Q: What does r2SCAN shifted to the HSE06 gap + SOC give for HfAt2O7 (Cmcm)?
A: The refractive index along the a axis at 589 nm is 2.12, the refractive index n$_b$ at 589 nm is 2.74 and the index of refraction for c-polarized light (589 nm) is 2.36.

Task: estimate the r2SCAN shifted to the HSE06 gap result for orthorhombic Rb$_2$BeGeO$_4$ (Fddd, No. 70).
Answer: refractive index along the a axis at 589 nm 1.66, refractive index n$_b$ at 589 nm 1.61 and index of refraction for c-polarized light (589 nm) 1.60

Task: estimate the r2SCAN shifted to the HSE06 gap result for phenakite-type LiZnPO$_4$.
Answer: refractive index at 589 nm (E ⊥ c) 1.60 and index of refraction for c-polarized light (589 nm) 1.61

Q: What does r2SCAN+U shifted to the HSE06 gap give for tetragonal Na$_2$SrUF$_8$ (I$\bar{4}$m2, No. 119)?
A: The refractive index at 589 nm (E ⊥ c) is 1.49 and the index of refraction for c-polarized light (589 nm) is 1.50.

Q: What does r2SCAN shifted to the HSE06 gap give for monoclinic Na$_2$Ag$_2$ThS$_4$ (C2/m, No. 12)?
A: The n(589 nm, E ⊥ ab) is 2.37, the refractive index n$_b$ at 589 nm is 2.50 and the refractive index along the a axis at 589 nm is 2.57.

Task: estimate the r2SCAN+rVV10 shifted to the HSE06 gap result for orthorhombic NaInGeS$_4$ (Cmcm, No. 63).
Answer: refractive index along the a axis at 589 nm 2.19, refractive index n$_b$ at 589 nm 2.37 and index of refraction for c-polarized light (589 nm) 2.36

Task: estimate the r2SCAN+rVV10 shifted to the HSE06 gap result for Ag2PtF6 (R-3).
Answer: refractive index at 589 nm (E ⊥ c) 1.86 and index of refraction for c-polarized light (589 nm) 1.75

Task: estimate the r2SCAN+rVV10 shifted to the HSE06 gap result for orthorhombic Rb$_3$AuBr$_6$ (Immm, No. 71).
Answer: refractive index along the a axis at 589 nm 1.44, refractive index n$_b$ at 589 nm 3.43 and index of refraction for c-polarized light (589 nm) 3.25

Task: estimate the r2SCAN shifted to the HSE06 gap + SOC result for Bi3GaS6 (Cmc21).
Answer: refractive index along the a axis at 589 nm 4.64, refractive index n$_b$ at 589 nm 4.54 and index of refraction for c-polarized light (589 nm) 4.57

Q: What does r2SCAN+rVV10 shifted to the HSE06 gap give for Tl3Np3ZrS8 (R-3m)?
A: The refractive index at 589 nm (E ⊥ c) is 3.36 and the index of refraction for c-polarized light (589 nm) is 2.84.

Q: What does r2SCAN shifted to the HSE06 gap give for tetragonal CeNF (P4/nmm, No. 129)?
A: The refractive index at 589 nm (E ⊥ c) is 3.15 and the index of refraction for c-polarized light (589 nm) is 2.70.

Task: estimate the r2SCAN+U shifted to the HSE06 gap result for NaMgCrF6 (P-31c).
Answer: refractive index at 589 nm (E ⊥ c) 1.44 and index of refraction for c-polarized light (589 nm) 1.42

Task: estimate the r2SCAN+rVV10 shifted to the HSE06 gap result for monoclinic Rb$_3$PrNd$_2$Te$_6$ (C2/m, No. 12).
Answer: n(589 nm, E ⊥ ab) 2.60, refractive index n$_b$ at 589 nm 2.92 and refractive index along the a axis at 589 nm 2.92

Q: What does r2SCAN+rVV10 shifted to the HSE06 gap give for monoclinic CrPS$_4$ (C2/m, No. 12)?
A: The n(589 nm, E ⊥ ab) is 2.51, the refractive index n$_b$ at 589 nm is 2.95 and the refractive index along the a axis at 589 nm is 3.01.

Task: estimate the r2SCAN+rVV10 shifted to the HSE06 gap result for monoclinic CdBeTe$_2$ (Cm, No. 8).
Answer: n(589 nm) for E ⊥ bc 2.88, refractive index n$_b$ at 589 nm 2.89 and index of refraction for c-polarized light (589 nm) 2.99

Task: estimate the r2SCAN+U shifted to the HSE06 gap result for rhombohedral Co$_2$FePaO$_6$ (R3, No. 146).
Answer: refractive index at 589 nm (E ⊥ c) 2.33 and index of refraction for c-polarized light (589 nm) 2.30